First-principles data

crystal; space group; system; method; result
Y6GaBi2 intermetallic; P-62m; neutral Ga self-interstitial, 27 atoms/cell; LDA; density of states within about 0.4 eV of the Fermi level 1.093 states/eV per atom
calcium antimonide Ca5Sb3; P63/mcm; Bi replacing Sb, on 1 of 12 sublattice sites; LDA; density of states within about 0.4 eV of the Fermi level 0.338 states/eV per atom
thorium iridium silicide ThIrSi3; I4mm; neutral Si antisite on the Ir site, 25-atom supercell, -2% in-plane biaxial strain, (001)-oriented in the ordered crystal's frame; r²SCAN; density of states within about 0.4 eV of the Fermi level 0.429 states/eV per atom
Sr2Pt3AgAl4; P-4m2; Ca substituting for Sr, 1 in 8; r2SCAN+SOC; density of states within about 0.4 eV of the Fermi level 0.495 states/eV per atom
FePd7 intermetallic; Fm-3m; -; vdW-DF-C09; "density of states within about 0.4 eV of the Fermi level 1.289 states/eV per atom; spin polarisation near the Fermi level -28.42 %; largest spin moment on one atom 3.414 μB"
CaY2Cu6 intermetallic; P6/mmm; neutral Cu self-interstitial, 27 atoms/cell; HSE06; density of states within about 0.4 eV of the Fermi level 0.477 states/eV per atom
ZnMnAsO; P4/nmm; neutral As vacancy, 32-atom cell; r²SCAN; "density of states within about 0.4 eV of the Fermi level 0.212 states/eV per atom; spin polarisation near the Fermi level 31.86 %; largest spin moment on one atom 4.193 μB"
lanthanum platinum aluminum oxide LaPtAlO6; P312; -; r²SCAN; density of states within about 0.4 eV of the Fermi level 0.650 states/eV per atom
ZrNi4Cu intermetallic; F-43m; neutral Zr antisite on the Cu site, 24 atoms/cell; GGA-PBEsol; density of states within about 0.4 eV of the Fermi level 0.683 states/eV per atom
lanthanum antimonide La3Sb; Pm-3m; -; r2SCAN+SOC; density of states within about 0.4 eV of the Fermi level 1.127 states/eV per atom
TaRe3S4Te4; R3m; -; AM05; density of states within about 0.4 eV of the Fermi level 0.419 states/eV per atom
palladium platinum germanide PdPt3Ge2; Pmc21; -; HSEsol; density of states within about 0.4 eV of the Fermi level 0.147 states/eV per atom
Y4CoGa3 intermetallic; Pmm2; neutral Co antisite on the Ga site (site 2 of 3), 32 atoms/cell; GGA-PBEsol; density of states within about 0.4 eV of the Fermi level 1.002 states/eV per atom
PtTe2; P-3m1; Sn substituting for Te, 1 in 18; HISS; density of states within about 0.4 eV of the Fermi level 0.191 states/eV per atom
pyrochlore Y2V2O7; -; -; HSE06; "density of states within about 0.4 eV of the Fermi level 0.000 states/eV per atom; largest spin moment on one atom 0.890 μB"
ZrTiTa2Si8; Amm2; -; OFR2; density of states within about 0.4 eV of the Fermi level 0.412 states/eV per atom
Ni3Ga2Al intermetallic; P-3m1; Si replacing Ga, on 1 of 12 sublattice sites; r²SCAN; density of states within about 0.4 eV of the Fermi level 0.403 states/eV per atom
potassium titanium oxide KTi3O6; P21/m; -; HSE12s; "density of states within about 0.4 eV of the Fermi level 0.080 states/eV per atom; spin polarisation near the Fermi level 96.77 %; largest spin moment on one atom 0.437 μB"
Y2Rh3Sn5; Cmc21; Cd substituting for Sn (site 2 of 5), 10% Cd; MS-PBEl; density of states within about 0.4 eV of the Fermi level 0.495 states/eV per atom
tantalum bismuth gallium carbide Ta7BiGa4C4; P-3m1; far configuration; TM; density of states within about 0.4 eV of the Fermi level 0.398 states/eV per atom
Ca2Au3InGa4 intermetallic; P-4m2; neutral Ca antisite on the Au site (5-fold site), 30 atoms/cell; GGA-PBEsol; density of states within about 0.4 eV of the Fermi level 0.391 states/eV per atom
Mg2HfIn intermetallic; P4/mmm; neutral In self-interstitial, 32 atoms/cell; r²SCAN; density of states within about 0.4 eV of the Fermi level 0.359 states/eV per atom
Co2Ni6SiGe3; Pm; -; optB88-vdW; density of states within about 0.4 eV of the Fermi level 0.603 states/eV per atom
Zr3AlN; Cmcm; Hf substituting for Zr (14-fold site), 8.33% Hf; OFR2; density of states within about 0.4 eV of the Fermi level 0.586 states/eV per atom